Q: What does LDA give for Cd-doped wurtzite ZnS with Cd on 33.3% of cation sites (stress-free, one quasi-random Zn32Cd16S48 cell, lowest unconstrained path found for polarization reversal in 48 formula units) (remark: not checked against measurements)?
A: The polarisation switching barrier is 83.1 meV per formula unit.

Q: What does LAK ΔSCF on r2SCAN geometries give for a Zn atom (neighbours O at 1.87, 1.94 and 1.95 Å; nearest metal Zn at 2.79 Å; 2.41 Å from the defect) at an O vacancy (charge +2; the missing O was bonded to 4 Zn; nearest metals Zn at 2.1 Å, Zn at 2.4 Å, Zn at 2.5 Å, Zn at 2.5 Å and Zn at 3.0 Å) in amorphous gallium-zinc oxide (1:5 Ga:Zn) (remark: not checked against measurements; a learned potential made the glass; without the cell's charged background, about 0.2 eV higher per unit of positive charge)?
A: The Zn 2p XPS binding energy shift vs. the mean over Zn atoms in the defect-free film is 1.12 eV.

Q: What does optB88-vdW//rev-vdW-DF2 give for HCO adsorbed on the Rh(111) surface with 1.3 preadsorbed Cp ligands per nm² (1.57 nm² cell) (remark: the same calculation in rev-vdW-DF2 missed its lab check on clean surfaces)?
A: The formation energy relative to CH4(g), H2O(g) and H2(g) is 1.09 eV.

Task: estimate the ωB97M-V/SMD//B3LYP-D4 with no outer waters result for the aqueous conversion of [Ag(C2H8N2)(OH)] (distorted T-shaped, singlet, ligand bound by 2 amine N) to [Ag(C2H8N2)(OH)] (linear, singlet, ligand bound by 1 amine N) (ligand, in any protonation state: ethylenediamine) (remark: not checked against measurements).
Answer: ΔG⦵ at 25 °C -2.5 kJ mol⁻¹

Q: What does RPBE give for a single Ir adatom on 1.5% biaxially tensile-strained Al(111) (remark: the same calculation in r2SCAN+rVV10 missed its lab check on metal adatoms; the adatom is metastable, as it's lower once it enters or rearranges the surface; it's partly embedded in the top layer)?
A: The E_ads (vs. isolated atom, negative = bound) is -6.452 eV.

Q: What does HSE06 give for a lithium dopant on an aluminum site (Li_Al) in 2H-aluminum nitride (charge 0, spin 1, about Cs symmetry, nucleus: Al with 4 N at 1.87 to 1.91 Å, 1.91 Å from the atom with the most spin) (remark: the isotropic part lacks core polarization)?
A: The ²⁷Al principal hyperfine constant A_ii (smallest in magnitude) is -10.4 MHz, the principal ²⁷Al hyperfine coupling of second-largest magnitude is -12.3 MHz and the principal ²⁷Al hyperfine coupling of largest magnitude is -12.5 MHz.

Task: estimate the r2SCAN result for a Zn atom (bonded to 4 O; 3.55 Å from the defect) at interstitial H (charge -1; as a hydroxyl; nearest metals Zn at 2.3 Å, Zn at 2.4 Å, Zn at 2.4 Å, In at 2.7 Å and Zn at 2.8 Å) in amorphous indium-zinc oxide (1:3 In:Zn) (remark: not checked against measurements; a learned potential made the glass; it may ionize in a larger cell; metals trap two of the electrons, and in HSE06 such forms are almost never as stable as charge +1; includes a lasting rearrangement of the glass; without the cell's charged background, about 0.2 eV higher per unit of positive charge; with the core hole its sign may differ).
Answer: ΔE_B(Zn 1s, initial state) with respect to the pristine-film Zn average -0.04 eV and Zn 1s BE shift (initial state only, same atom, defective minus pristine) 0.12 eV

Q: What does RPBE//rev-vdW-DF2 give for the reaction RuOF4* + Zn* → RuOF3* + ZnF* on Ru(0001) precovered with 15.7 Zn per nm² (1.02 nm² cell) (remark: an adsorbed state may be short-lived; the path may rise further; the barrier may be too low, as DFT didn't follow the whole path; a lower minimum lies just before the saddle; only an estimate, as no saddle converged)?
A: The activation energy E_a (reference: reactants adsorbed separately) is 0.12 eV.

Q: What does r2SCAN+rVV10//rev-vdW-DF2 give for Ru/Si-terminated CsCl-type RuSi(110) precovered with 14.4 Si per nm², with SiN(CH3)2 adsorbed (0.97 nm² cell) (remark: the same calculation in rev-vdW-DF2 missed its lab check on clean surfaces; the surface itself rearranges)?
A: The formation energy (gas-phase reference states: CH4, NH3, SiH4, H2) is 1.36 eV and the ΔE_ads relative to the clean surface (positive = weaker adsorption) is 0.82 eV.

Q: What does r2SCAN give for Al on Ga's site next to interstitial N in wurtzite GaN (P63mc) (charge +3, C3v symmetry, local vibrational mode: the highest of 6, mainly a stretch of N-N)?
A: The Δω_harm (¹⁴N → ¹⁵N at the defect N) is -36.8 cm⁻¹ and the Δω_harm (¹⁴N → ¹⁵N, one N at 1.12 Å from the defect N) is -34.9 cm⁻¹.

Task: estimate the r2SCAN+rVV10 result for the band of the Si-O stretch of O bonded to Mg and Si (one mode per cell) at the reacting site after the step Mg-O-H* + Hf(NMe2)4 → Mg-O-Hf(NMe2)3* + HNMe2 (earlier: MgCp2 binds at O-H and loses Cp as CpH, then H2O replaces the grafted group's Cp with OH, releasing CpH) on α-cristobalite SiO2(101) with 4.9 single silanols per nm² (1.6 nm² cell) (remark: not checked against measurements; the product may have lower forms).
Answer: surface-normal component of the infrared intensity per cell 190 km/mol

Q: What does TASK on r2SCAN geometries give for Sn-doped GaN (P63mc, 2.78% of N sites substituted, 1.2×10²¹ cm⁻³) (periodic array of neutral dopants, at the undoped r2SCAN lattice, no spin-orbit coupling) (remark: not checked against measurements)?
A: The net magnetic moment per dopant is 1 μ_B, the local magnetic moment of Sn is 0.30 μ_B and the magnetic moment μ_NN on the neighbors of Sn is 0.17 μ_B.

Q: What does RPBE on r2SCAN geometries give for one impact of a neutral 50 eV Ar atom on initially bare Si(100), with buckled dimers (p(2×2)), after adding 13.5 F per nm² (incident along the normal, aimed at a point 0.1 Å from the highest Si atom, on a line that passes 1.30 Å from F 0.8 Å above the top and 1.50 Å from F 0.6 Å above the top, slab at 0 K, at the moment of the greatest force on the projectile) (remark: not checked against measurements; one trajectory, not a mean)?
A: The potential energy relative to the slab at rest and the projectile at infinity is 26.06 eV.

Task: estimate the r2SCAN+rVV10 result for Ta adatom on freestanding 1H-MoS2 (monolayer, ε = 4% biaxial tension) with one S vacancy on each side, nearest to each other (at the transition state for passing through).
Answer: atom–sheet distance, measured from the sheet's mid-plane 0.53 angstrom, Bader charge on the Ta atom 0.84 e, Hirshfeld-partitioned spin magnetization on Ta 0.33 μ_B, M_tot 1 μ_B, shortest Ta–Mo distance d_min 2.49 angstrom and shortest Ta–S distance d_min 2.62 angstrom

Task: estimate the PBEsol on HSE06 geometries result for Sn on Ga's site (charge +1; 3.3 Å into the amorphous InGaZnO4 from the interface; nearest its centre are Sn at 0.0 Å, O at 2.0 Å and O at 2.0 Å) in a stack of HfO2 on InGaZnO4 (both amorphous) (remark: atoms' shifts narrowly missed their lab check; one small model of the interface; includes a wider rearrangement of the stack).
Answer: defect-induced In 3d BE shift in the initial-state approximation (one atom, 3.7 Å from the defect center) 0.11 eV, defect-induced Zn 2p BE shift in the initial-state approximation (one atom, 3.7 Å from the defect center) 0.33 eV, defect-induced Ga 2p BE shift in the initial-state approximation (one atom, 3.7 Å from the defect center) -0.02 eV and defect-induced O 1s BE shift in the initial-state approximation (one atom, 3.7 Å from the defect center) 0.31 eV

Task: estimate the r2SCAN+rVV10 with HSE06 band edges + a polaron self-interaction correction result for a nitrogen dopant on a tellurium site (N_Te) in CdMg3Te4 (P-43m, No. 215) (an ordered alloy) (remark: such peaks were too low in GaN; this method missed its lab check on levels).
Answer: emission peak energy for radiative electron capture in charge state 0 1.93 eV

Q: What does HSE06 give for a titanium dopant on a hafnium site neighboring a lanthanum dopant on a hafnium site (Ti_Hf–La_Hf) in hafnium silicate (I4_1/amd, No. 141) (charge +1, spin 1, about C1 symmetry, nucleus: O with 1 Si at 1.65 Å and 1 Hf at 2.08 Å, 7.05 Å from the atom with the most spin)?
A: The N_p↑ − N_p↓ in the atom's PAW sphere is 0.464 electrons.

Task: estimate the HSE06 on r2SCAN geometries result for an O atom (bonded to 3 In at 2.03 to 2.11 Å) in amorphous indium-gallium oxide (2:1 In:Ga) (defect-free, quenched sample 4) (remark: such values missed their lab check; a learned potential made the glass).
Answer: nuclear quadrupole coupling constant C_Q of ¹⁷O 4.72 MHz

Task: estimate the HSE06 result for a silver dopant on a silicon site (Ag_Si) in 3C-silicon carbide (F-43m, No. 216) (in its lowest form at each charge) (remark: not checked against measurements).
Answer: ε(+1/0) − E_VBM at ΔV/V = -1.5% (hydrostatic) 0.414 eV, ε(+1/0) − E_VBM at ΔV/V = +1.5% (hydrostatic) 0.388 eV, E_v-referenced +1/0 charge-state transition energy at -2% biaxial strain in the (001) plane, most favourable orientation 0.397 eV, E_v-referenced +1/0 charge-state transition energy at +2% biaxial strain in the (001) plane, most favourable orientation 0.286 eV, thermodynamic transition level (+1/0) relative to the valence band maximum, uniaxial stress along [110] giving -1% strain, energetically preferred orientation 0.374 eV and thermodynamic transition level (+1/0) relative to the valence band maximum, uniaxial stress along [110] giving +1% strain, energetically preferred orientation 0.379 eV

Task: estimate the PBEsol result for diffusion of C along the Cu(111)–Ru(0001) coincidence boundary (matched at 13:12 surface cells, rotated by 16.1°, Ru strained by -2.7% and -2.7%) (remark: the same calculation in r2SCAN missed its lab check; an idealized interface; metastable, as the host can rebuild around the defect).
Answer: energy of the segregated solute minus that at its most stable site in bulk Cu -1.98 eV

Task: estimate the r2SCAN result for a Ga atom (bonded to 4 O at 1.81 to 1.91 Å) in amorphous In-Ga-Zn oxide (In:Ga:Zn = 1:4:1) (defect-free, quenched sample 4) (remark: such values missed their lab check; a learned potential made the glass).
Answer: ⁷¹Ga C_Q -24.4 MHz and η_Q 0.13

Q: What does ωB97X-D3(BJ) give for the gas-phase protolysis SiHCl2NH2 + NH3 → SiHCl(NH2)2 + HCl?
A: The Si-N bond length in the first product (bond formed by the reaction) is 1.70 angstrom, the Si–N Mayer bond order in the first product (new bond) is 1.23, the Hirshfeld atomic charge of silicon in product 1 is 0.41 e, the length of the newly formed H–Cl bond in the second product is 1.28 angstrom and the Mayer bond order of the new H-Cl bond in the second product is 0.99.

Q: What does r2SCAN+rVV10 give for the etch step (*N)2(*NH)Si(OCH3) + HF(g) + H2O(g) → (*N)2(*NH)SiF + CH3OH(g) + H2O(g) (HF replacing OCH3, with H2O as the proton's relay) on (0001) face of beta-Si3N4 carrying 6.0 NH2 and 6.0 NH groups per square nanometer (1.50 nm² cell) (remark: not checked against measurements; a proton is already shared or passed in the adsorbed state)?
A: The E_coads (both molecules before reaction, negative when bound) is -1.46 eV.

Q: What does HSE06 on r2SCAN+rVV10 geometries give for Ca-Zr co-doped h-BN-like AlN (8.33% Ca, 8.33% Zr of cation sites), constrained to be planar (clamped to the wurtzite phase's (0001) plane at -1% biaxial strain, one quasi-random Al40Ca4Zr4N48 cell) (remark: this method missed its lab check)?
A: The calculated band gap E_g (counting any defect levels) is 2.7 eV.

Task: estimate the r2SCAN result for an O atom (bonded to 3 Ga; 2.49 Å from the defect) at an O vacancy holding one H (charge +1; as H on metal; the missing O was bonded to 3 Ga; nearest metals Ga at 1.8 Å, Ga at 2.1 Å, Ga at 2.4 Å, Ga at 3.2 Å and Ga at 3.5 Å) in glassy Ga2O3 (remark: not checked against measurements; a learned potential made the glass; without the cell's charged background, about 0.2 eV higher per unit of positive charge; with the core hole its sign may differ).
Answer: ΔE_B(O 1s, initial state) with respect to the pristine-film O average 0.54 eV and O 1s BE shift (initial state only, same atom, defective minus pristine) 0.14 eV

Q: What does optB88-vdW//rev-vdW-DF2 give for CH3CHCHC(ads) → CH3CCHC(ads) + H(ads) on CoSi2(110) with mixed Co/Si termination (remark: the same calculation in rev-vdW-DF2 missed its lab check)?
A: The reaction barrier measured from the adsorbed reactant is 0.49 eV.

Q: What does r2SCAN+rVV10//rev-vdW-DF2 give for the reaction AlH(CH3)2* → AlH(CH3)* + CH3* on Al-terminated θ-CuAl2(001) precovered with 9.6 Cl per nm² (1.46 nm² cell) (remark: the same calculation in rev-vdW-DF2 missed its lab check on clean surfaces' barriers; the layer has a lower arrangement that the search missed; the barrier may be too high, as the path starts above the reactants' lowest state; the surface itself rearranges; the layer rearranges into a higher form than its reference, and a lower one may exist; may include a further rebuilding of the surface; any barrier to entering the layer is left out)?
A: The E_TS − E(gas-phase reactant) is -0.08 eV.

Task: estimate the LAK on r2SCAN geometries result for an H atom (of a hydroxyl; nearest O at 0.987 and 2.39 Å; its O has In at 2.23 Å (which has 5 O), In at 2.24 Å (6 O), In at 2.27 Å (6 O); H at 1.62 Å) at two interstitial H from a split H2 (charge 0; as one H on metal and a hydroxyl; the metals nearest to either H are In at 1.8 Å, In at 2.6 Å, In at 2.6 Å, In at 2.6 Å and In at 2.7 Å) in amorphous phase of In-Ga-Zn-O with 4:1:1 cation stoichiometry (remark: such values missed their lab check, which had only other elements; a learned potential made the glass).
Answer: ²H QCC (C_Q) 0.237 MHz and η_Q 0.05

Q: What does PBEsol on HSE06 geometries give for the yttrium vacancy neighboring a zirconium dopant on an yttrium site (V_Y–Zr_Y) in cubic yttrium oxide (Ia-3, No. 206) (charge -1, spin 1/2, on the Y site with 6 O at a mean 2.28 Å and the Y site with 6 O at a mean 2.28 Å, about C1 symmetry, nucleus: O with 4 Y at 2.26 to 2.37 Å, 2.76 Å from the atom with the most spin) (remark: this charge is never the stable one)?
A: The ¹⁷O isotropic hyperfine coupling constant is -4.83 MHz, the anisotropic ¹⁷O hyperfine coupling constant b (A∥ = a + 2b) is -13.0 MHz, the ¹⁷O quadrupole coupling constant is -0.99 MHz and the N↑ − N↓ in the atom's Voronoi cell is 0.085 electrons.

Q: What does ωB97M-V/SMD//B3LYP-D4 give for the aqueous cleavage of the Ti-N bond of Ti(OOH)(OH)2-NHTi(OH)3 (a cluster model of titanium nitride in peroxide) by water (3 further explicit waters, in pure water, hydrolysis) (remark: this method missed its lab check; the change with temperature is unreliable; the metal has fewer neighbors than in many solids, so may react far more easily than its film; the metal may hold too few waters; ωB97M-V's barriers on metals are below measured ones; forms with a further bridge, which can be much lower, were left out)?
A: The Gibbs free energy of activation ΔG‡ at 80 °C for the greatest climb from the reactants or any previously reached minimum is 26.7 kJ mol⁻¹ and the decadic logarithm of the Eyring–Polanyi rate per bond in s⁻¹ at 80 °C in neat water is 8.9.

Q: What does HSE06 on r2SCAN+rVV10 geometries give for the polar Pca2₁ phase of HfO2 with 6.25 cat.% Ca and compensating vacancies on 3.12% of O sites ((111) film at +2% biaxial strain, one quasi-random Hf30Ca2O62 cell, uniform polarization reversal with the polar and spacer layers swapping roles)?
A: The calculated band gap E_g (at the transition state) is 5.5 eV.

Task: estimate the HSE06 on r2SCAN geometries result for gallium antimonide (F-43m, No. 216) (in uniaxial strain normal to (100), lateral lattice held) (remark: on a coarse k-mesh that may miss the band edges).
Answer: bandgap at the r2SCAN peak stress 0.00 eV